{"formula": "Cs2KCrBr6", "sg": "Fm-3m", "case": "neutral Br vacancy, 30-atom cell, from the pure elements", "xc": "DFT-r2SCAN", "defect formation enthalpy ΔHf [eV]": 2.10}
{"formula": "TiSiO4 (titanium orthosilicate)", "sg": "P6_3mc, #186", "case": "neutral interstitial Cu atom, 36-atom cell, from the pure elements", "xc": "DFT-r2SCAN", "defect formation enthalpy ΔHf [eV]": 3.46}
{"formula": "Pt4La3Ge4", "sg": "Immm, #71", "case": "neutral La vacancy defect (12-fold site), 33-atom cell, from the pure elements", "xc": "r²SCAN+SOC", "remark": "doubtful: it includes the strain energy of another functional's geometry", "defect formation enthalpy ΔHf [eV]": 4.81}
{"formula": "TaPd9Ga2", "sg": "P4/mmm", "case": "neutral Pd-on-Ta antisite, 48-atom cell, from the pure elements", "xc": "DFT-r2SCAN", "remark": "doubtful: the cells may differ in a second way, such as a distortion that only some of them made, so their differences needn't come from the stated change", "defect formation enthalpy ΔHf [eV]": 2.35}